First-principles data

Within DFT (PBEsol), Co2NiSi3Ti3 [P3m1] is found to have a calculated electronic band gap of 0.00 eV.
Bi2Li3Y [P-3m1] was studied in r2SCAN-L, where its calculated electronic band gap equals 0.00 eV.
Ba4O8SbY [Cmmm] was studied in DD-r2SCANH, where its calculated electronic band gap equals 5.59 eV.
Within DFT-LDA, SiNH6F [R3m] is found to have a calculated electronic band gap of 4.77 eV.
Cr4Se8V [P-3m1] was studied in HSE06 hybrid DFT, where its calculated electronic band gap equals 0.00 eV.
Within HSE06 hybrid DFT, S2SeSn2Zn [Cmc21] is found to have a calculated electronic band gap of 1.58 eV.
Within HSE06 hybrid DFT, Pb3Te4Y [Cmmm] is found to have a calculated electronic band gap of 0.00 eV.
Within HSE06 hybrid DFT, SnPtS3Te [P3m1] (+1.6% uniaxial strain along [11-20], other dimensions held) is found to have a calculated electronic band gap of 0.00 eV.
ScGe3O6H3 [R3m] was studied in B3LYP, where its calculated electronic band gap equals 3.50 eV.
Within HSE06 hybrid DFT, SiZr2 [I4/mmm] is found to have a calculated electronic band gap of 0.00 eV. When SiZr2 (tetragonal, I4/mcm) is measured, the band gap is 0 eV (metallic, no gap).
LaPdCuZn [R3m] was studied in LDA (VWN), where its calculated electronic band gap equals 0.00 eV.
Within HSE06+D3(BJ), monoclinic tetrathiafulvalene (C6H4S4) is found to have a calculated electronic band gap of 2.18 eV.
ordered SnPbS0.5Se1.5 [P3m1] (pressurized to 3 GPa) was studied in evGW0@r2SCAN, where its calculated electronic band gap equals 0.71 eV.
Within HISS+SOC, AgAuCs2S2 [P-6m2] (P-6m2 ordered phase, 50% dissimilar pairs) is found to have a calculated electronic band gap of 1.06 eV.
Within SCAN, Ge4PoSTe2 [Fmm2] is found to have a calculated electronic band gap of 0.15 eV.
Ga2Ge2Se5 [P-3m1] was studied in HSE12s, where its calculated electronic band gap equals 0.00 eV.
Within r2SCAN meta-GGA, Ag2F8RhSr [I-4m2] is found to have a calculated electronic band gap of 0.00 eV.
Co2PdPt [P4/mmm] (NM calculation) was studied in DFT-LDA, where its calculated electronic band gap equals 0.00 eV.
NbRu2Al3 [P4/mmm] (+1.12% shear strain between [001] and [100]) was studied in DFT (PBEsol), where its calculated electronic band gap equals 0.00 eV.
InPd2Pt6 [Imm2] was studied in DFT-LDA, where its calculated electronic band gap equals 0.00 eV.
BiIn [P4/nmm] ([110] axis strained uniaxially by -2%) was studied in r2SCAN-L, where its calculated electronic band gap equals 0.00 eV.
Within PBEsol+DMFT, IrNi2Si4V2 [P3m1] ([0001] axis strained uniaxially by -1%) is found to have a calculated electronic band gap of 0.00 eV.
CN3Ti2Zr2 [R3m] ([0001] axis strained uniaxially by +2.4%) was studied in WC, where its calculated electronic band gap equals 0.00 eV.
Within HSE06 hybrid DFT, Mn4NiC2As [P-6m2] is found to have a calculated electronic band gap of 0.00 eV.